Q: What does SevenNet-l3i5 (machine-learned potential) give for Ta2MoOs intermetallic in Fm-3m, no. 225 (biaxially strained by +3% in the (001) plane, cell otherwise fixed)?
A: The strain energy is 45.72 meV per atom and the mean in-plane stress (negative in compression) is 13.91 GPa.

Q: What does DFT-PBEsol give for InGaO3 in Cm (+0.8% uniaxial strain along [001])?
A: The strain energy is 0.324 meV per atom and the axial stress under uniaxial loading (tensile positive) is 1.070 GPa.

Q: What does CHGNet 0.3.0 (machine-learned potential) give for ordered Ga0.5Al0.5N in P3m1, no. 156 (biaxially strained by -2.4% in the (11-20) plane, cell otherwise fixed)?
A: The strain energy is 17.11 meV per atom and the mean in-plane stress (negative in compression) is -10.67 GPa.

Q: What does DFT-PBE give for CoGeIrSi in P21, no. 4 (uniaxial strain ∥ [100]: +0.75%)?
A: The strain energy is 0.268 meV per atom and the axial stress under uniaxial loading (tensile positive) is 0.845 GPa.

Q: What does CHGNet 0.3.0 (machine-learned potential) give for NiVAs2 in Pmn21 (+0.8% uniaxial strain along [100]) (remark: doubtful: it relaxed to a cell whose proportions differ from the given one's by over 8%)?
A: The strain energy is -0.108 meV per atom and the axial stress under uniaxial loading (tensile positive) is -0.015 GPa.

Task: estimate the PET-OMat-S (machine-learned potential) result for HfFe5Sn2Ge2 in Cm (+3% biaxial strain in the (100) plane).
Answer: strain energy 17.67 meV per atom and mean in-plane stress (negative in compression) 5.495 GPa

Task: estimate the PET-MAD-S 1.6 (machine-learned potential) result for KSnO3 in P4mm (+1.8% shear strain between [100] and [001]).
Answer: strain energy 0.415 meV per atom and shear stress 0.460 GPa

Q: What does PET-OMAD-S+D3(BJ) (machine-learned potential) give for yttrium scandium nitride (YSc2N3) in P-3m1, no. 164 (uniaxial strain ∥ [1-100]: -1.6%)?
A: The strain energy is 3.484 meV per atom and the axial stress under uniaxial loading (tensile positive) is -5.940 GPa.

Task: estimate the DFT-PBEsol result for F2INaO2 in Cmcm, no. 63 (under biaxial strain of -1.2% in the (010) plane).
Answer: strain energy 1.897 meV per atom and mean in-plane stress (negative in compression) -1.279 GPa

Q: What does SevenNet-l3i5 (machine-learned potential) give for Ti2MoWCN in Imm2 (+1.5% biaxial strain in the (001) plane)?
A: The strain energy is 6.983 meV per atom and the mean in-plane stress (negative in compression) is 5.728 GPa.

Q: What does MACE-MPA-0 (machine-learned potential) give for lanthanum aluminum tantalum oxide (LaAlTa2O8) in C2, no. 5 (under biaxial strain of +1% in the (100) plane)?
A: The strain energy is 1.785 meV per atom and the mean in-plane stress (negative in compression) is 2.102 GPa.

Task: estimate the PET-MAD-S 1.6 (machine-learned potential) result for Hf2ZrAl in Pmm2 (-0.8% biaxial strain in the (010) plane).
Answer: strain energy 1.693 meV per atom and mean in-plane stress (negative in compression) -1.539 GPa

Task: estimate the DFT-PBEsol result for wurtzite beryllia in P63mc, no. 186 (uniaxial strain ∥ [0001]: +1.5%).
Answer: strain energy 2.001 meV per atom and axial stress under uniaxial loading (tensile positive) 6.584 GPa

Q: What does MACE-MPA-0+D3(BJ) (machine-learned potential) give for ordered ZrGe0.5Si0.5O4 in I-4, no. 82 (uniaxial strain ∥ [110]: -1.2%)?
A: The strain energy is 1.302 meV per atom and the axial stress under uniaxial loading (tensile positive) is -3.338 GPa.

Q: What does optB88-vdW give for sodium niobium nitride (NaNbN2) in R-3m, no. 166 (uniaxial strain ∥ [1-100]: -1%)?
A: The strain energy is 1.416 meV per atom and the axial stress under uniaxial loading (tensile positive) is -3.791 GPa.

Task: estimate the AM05 result for ordered Ge0.25Si0.75O2 in C2, no. 5 (uniaxial strain ∥ [010]: -2.4%).
Answer: strain energy 1.181 meV per atom and axial stress under uniaxial loading (tensile positive) -1.071 GPa

Q: What does PET-MAD-S 1.6 (machine-learned potential) give for orthorhombic Tl2201 in Cmce, no. 64 (biaxially strained by -2.4% in the (001) plane, cell otherwise fixed)?
A: The strain energy is 12.07 meV per atom and the mean in-plane stress (negative in compression) is -5.394 GPa.

Q: What does PET-OMat-S (machine-learned potential) give for hafnium zirconium titanium nitride (HfZrTiN3) in P3m1, no. 156 (under biaxial strain of +1.5% in the (0001) plane)?
A: The strain energy is 6.440 meV per atom and the mean in-plane stress (negative in compression) is 6.093 GPa.

Q: What does MACE-MPA-0+D3(BJ) (machine-learned potential) give for BrF3 in Cmc21 (+1% biaxial strain in the (001) plane)?
A: The strain energy is 0.121 meV per atom and the mean in-plane stress (negative in compression) is 0.110 GPa.

Q: What does GFN1-xTB (tight binding) give for GaP (gallium(III) phosphide) in R-3m, no. 166 (under biaxial strain of +1.5% in the (0001) plane)?
A: The strain energy is 3.547 meV per atom and the mean in-plane stress (negative in compression) is 1.524 GPa.

Task: estimate the WC result for a 2D slab of WTe2 (tungsten telluride) (both in-plane lattice constants changed by +1%).
Answer: strain energy 2.754 meV per atom and average in-plane stress (tensile positive) 1.104 N/m

Q: What does MACE-MPA-0 (machine-learned potential) give for Ru2FeNi intermetallic in C2/m, no. 12 (under biaxial strain of -2.4% in the (001) plane)?
A: The strain energy is 16.67 meV per atom and the mean in-plane stress (negative in compression) is -9.123 GPa.

Task: estimate the DFT-PBEsol result for magnesium cadmium calcium selenide (Mg2CdCaSe4) in Cm, no. 8 (under biaxial strain of +1% in the (001) plane).
Answer: strain energy 0.773 meV per atom and mean in-plane stress (negative in compression) 0.468 GPa

Task: estimate the DFT (r2SCAN) result for gamma-silicon nitride in Fd-3m, no. 227 (under biaxial strain of +0.8% in the (110) plane).
Answer: strain energy 2.507 meV per atom and mean in-plane stress (negative in compression) 6.394 GPa